## Sc4NbGa3 (I4/mmm)
MACE-MPA-0 (machine-learned potential) results
lowest optical phonon frequency at Γ (imaginary shown as negative): 80.84 1/cm

## RhCu5 (Cmmm, orthorhombic)
PET-OMat-S (machine-learned potential) results
bulk modulus B: 158 GPa

## H4Hg2N2BrCl (Pmm2, orthorhombic), (001)-plane biaxial strain: -2.4%
DFT-HSE06 results
CBM effective mass: 0.49 m_0

## Ti2MoGe6 (C222, orthorhombic), (001)-plane biaxial strain: +1%
DFT-PBEsol results
computed band-gap energy: 0.00 eV

## YIr2Si2 (P4/nmm), -1.2% uniaxial strain along [001]
DFT-r2SCAN results
average Poisson strain: 0.433 %

## B11 TiAg (P4/nmm), +0.8% uniaxial strain along [110]
DFT (LDA) results
electronic DOS in a window of about ±0.2 eV centered on the Fermi energy: 0.508 states/eV per atom

## SnCd5Se3TeS2 (Cm), +4.5% shear strain between [010] and [100]
WC results
electronic DOS in a window of about ±0.4 eV centered on the Fermi energy: 0.097 states/eV per atom

## Y2FePt3Si4 (P-4m2)
DFT-HSE06 results
electronic DOS in a window of about ±0.2 eV centered on the Fermi energy: 0.288 states/eV per atom
modulus of rigidity (Hill average): 75.45 GPa
E_Hill: 197.0 GPa
C11: 267.6 GPa
C12: 100.8 GPa
C13: 133.2 GPa

## Zn8SeTe7 (Pmm2, orthorhombic)
MACE-MPA-0 (machine-learned potential) results
E_f: -0.52 eV per atom

## Li4HF3 (Pm-3m), -1.5% uniaxial strain along [111]
WC results
volume per atom: 8.1 Å^3/atom

## V2GaGe (P63/mmc)
PET-OMAD-S (machine-learned potential) results
volume per atom: 15.3 Å^3/atom

## V4HfSiN2 (P-6m2, hexagonal)
vdW-DF3-opt2 results
volume per atom: 12.1 Å^3/atom